Crystal, Symmetry, Functional, Formation energy [eV per atom]
Ag2CrSi, F-43m, r²SCAN, 0.25
Ru5B2, P63/mmc, r²SCAN, -0.15